DFT-r2SCAN gives a neutral Cr vacancy (site 3 of 3) in Cr5S8 (C2/m) (26-atom cell) (remark: not the ground state; doubtful: the result may owe much to the strain of another method's geometry) a net spin magnetization integrated over the cell of 22.02 μB. DFT-PBEsol predicts that a thin (110)-oriented layer of Au5CuBi4 (approximately 12 Å thick, with P on the outermost Bi sites) has a mean distance to the closest neighbouring atom of 2.559 Å, a thickness d from the bottommost to the topmost atom of 9.517 Å and a nearest-neighbour separation between a substitutional atom and the host film of 2.362 Å. DFT-HSE06 gives a nanosheet of UO2Br an electron affinity (EA) of 5.57 eV. optB88-vdW gives orthorhombic IrCoRhAl4 (Amm2) a DOS within ~0.4 eV of EF of 0.420 states/eV per atom. r2SCAN+D3(BJ) gives a Ce atom occupying a Hf lattice site (Ce_{Hf}) in monoclinic HfSe3 (P21/m) (sublattice concentration 1/8) a substitution energy E_sub of -0.79 eV. DFT-PBEsol predicts that Ti2TaBi (P4/mmm) has a volume per atom of 18.4 A^3/atom. DFT-HSE06 gives an Al atom occupying a Zn lattice site (Al_{Zn}) (site 2 of 2) in hexagonal La4Zn3Si5 (P-6m2) (sublattice concentration 1/9) (remark: doubtful) a substitution energy E_sub of -0.25 eV. AM05 predicts that orthorhombic Y4Co2NiGa (Pmm2) (remark: doubtful: it includes the strain energy of another functional's geometry) has a formation energy from the elements of -0.32 eV atom⁻¹. DFT-HSE06 gives a neutral As vacancy (V_{As}) in orthorhombic Ga4NPAs2 (Amm2) (32 atoms/cell) a theoretical occupied-unoccupied gap of 0.000 eV. DFT-HSE06 predicts that a thin (001)-oriented layer of Ra2AuO3 (~13 Å thick, indexed on the ordered crystal's axes, outermost Ra replaced by Ba) has a DOS within ~0.2 eV of EF of 0.059 states/eV per atom. DFT-HSE06 gives a Ga atom occupying a Si lattice site (Ga_{Si}) (next to 3 Co, 4 Hf, 1 Nb and 1 Si) in monoclinic HfNbCoSi2 (C2/m) (sublattice concentration 1/12) a substitution energy E_sub of 1.25 eV. r2SCAN+SOC gives hexagonal Ca3Pd2Ga3Ge (P-62m) (remark: doubtful) a DOS within ~0.2 eV of EF of 0.340 states/eV per atom.